Computed values

rev-vdW-DF2 run on a 6-atom Nb cluster on β-Si3N4(10-10) with 4.5 NH2 and 4.5 NH per nm², lowest form found, unreacted with the surface (remark: the same calculation in r2SCAN+rVV10 missed its lab check; rests on an intact structure that is metastable against reacting with the surface; the program warned about an electronic state) finished: E_bind per atom, free-atom reference (positive = stable) = 5.04 eV